## SnCd$_{2}$Se$_{2}$Te (P3m1), (11$\bar{2}$0) face, film 4.2 angstroms in thickness
DFT-PBE results
valence band maximum below the vacuum level: 5.35 eV

## YGaSc3N5 (Cm)
DFT-PBE results
remark: doubtful: it includes the strain energy of another functional's geometry
E$_{mix}$ (ref. Y$_{2}$Sc$_{3}$N$_{5}$ and Ga$_{2}$Sc$_{3}$N$_{5}$, both C2/m): 28.40 meV per atom

## LaPd$_{2}$Si$_{2}$ (I4/mmm), +1.5% biaxial strain in the (001) plane
WC results
electronic density of states near the Fermi level (within about 0.4 eV): 0.535 states/eV per atom

## orthorhombic MgGeN2 (Pna21), (100) surface, 8.2 Å film
AM05 results
CBM depth below vacuum: 3.20 eV

## rhombohedral BiI$_{3}$, ultrathin sheet, 2-layer slab
PBE+D3(BJ) results
CBM depth below vacuum: 3.93 eV

## Y$_{2}$O$_{3}$ (R$\bar{3}$c), neutral H in an interstitial position, simulation box of 30 atoms
HSE06@PBE results
calculated energy of the lowest unoccupied state relative to the highest occupied state: 2.627 eV
total spin moment per cell: 1 μ_B
max. atomic spin moment m$_{s}$: 0.167 μ_B

## Mg$_{2}$CdZnO$_{4}$ (P4/mmm), neutral Cd on the Mg site, simulation box of 32 atoms
HSEsol results
calculated maximum gap around the Fermi energy: 1.622 eV
calculated energy of the lowest unoccupied state relative to the highest occupied state: 1.622 eV

## SrCaSbI (P4/mmm), (110) face, film 13.2 angstroms in thickness
HSE06+D4 results
calculated energy band gap: 0.90 eV

## Cd$_{4}$HgSTe$_{4}$ (Imm2)
DFT-PBEsol results
calculated energy band gap: 0.15 eV

## TaMoN$_{2}$ (P$\bar{3}$m1), Mn incorporated on the Mo sublattice, sublattice concentration 1/9
DFT-PBEsol results
electronic density of states near the Fermi level (within about 0.4 eV): 0.357 states/eV per atom
spin polarization near the Fermi level: 4.75 %
total spin moment per cell: 3.24 μ_B
max. atomic spin moment m$_{s}$: 3.017 μ_B

## In$_{3}$PSb$_{2}$ (Imm2), (010) face, film 6.7 angstroms in thickness
DFT-PBEsol results
valence band maximum below the vacuum level: 4.80 eV

## ScLaBiFeO$_{6}$ (R3)
DFT (LDA) results
remark: not the ground state
max. atomic spin moment m$_{s}$: 4.067 μ_B

## MgZnSnO$_{4}$ (Imma)
DFT-PBE results
volume per atom: 11.8 A^3/atom

## Pb$_{2}$ScNbO$_{6}$ (Amm2), neutral missing Pb atom, pure-element reservoirs, 30-atom supercell
DFT-PBE results
remark: doubtful: it includes the strain energy of another functional's geometry
formation energy E$_{f}$: 3.99 eV

## GeIn$_{2}$Te$_{4}$ (R$\bar{3}$m), ultrathin sheet, 1L nanosheet
DFT (LDA) results
work function Φ: 5.30 eV

## In$_{2}$GaSb$_{3}$ (Imm2), (010) face, film 20.3 angstroms in thickness
DFT (LDA) results
remark: doubtful: it includes the strain energy of another functional's geometry
surface formation energy: 0.55 J/m²

## NaLaOSe (R3m), I incorporated on the Se sublattice, sublattice concentration 1/13
DFT-PBE results
ΔE$_{sub}$: 1.40 eV

## 4H-SnSe$_{2}$ (P6$_{3}$mc), neutral missing Se atom (site 1 of 2), -3% biaxial (0001) strain, 24-atom supercell, Se-rich conditions
PBE+D3(BJ) results
formation energy E$_{f}$: 1.32 eV

## Ge (P63/mmc), (0001) surface, 5.0 Å film
LDA (VWN) results
remark: doubtful: it includes the strain energy of another functional's geometry
surface formation energy: 0.41 J/m²
experiment: Ge (Fd-3m): surface energy = 1.06 J/m² ({111} implied)

## W$_{2}$Se$_{3}$Te (P3m1), neutral Te on the W site (next to 3 Se and 3 Te), pure-element reservoirs, 24-atom supercell
PET-MAD-S 1.6 (machine-learned potential) results
remark: doubtful: it includes the strain energy of another functional's geometry
formation energy E$_{f}$: 4.31 eV

## Mg$_{6}$SeTe$_{5}$ (P3m1)
MACE-MPA-0 (machine-learned potential) results
formation energy per atom: -0.95 eV atom⁻¹

## ScTaGe$_{4}$ (F222), (110) face, film 8.8 angstroms in thickness
DFT-PBEsol results
work function Φ: 4.20 eV

## trirutile-type MgTa$_{2}$O$_{6}$, (100) face, film 7.1 angstroms in thickness
DFT (LDA) results
valence band maximum below the vacuum level: 8.27 eV

## Al$_{3}$PAs$_{2}$ (P3m1), neutral P on the As site (site 1 of 2), simulation box of 54 atoms
PBE0+D3(BJ) results
calculated maximum gap around the Fermi energy: 2.867 eV
calculated energy of the lowest unoccupied state relative to the highest occupied state: 2.867 eV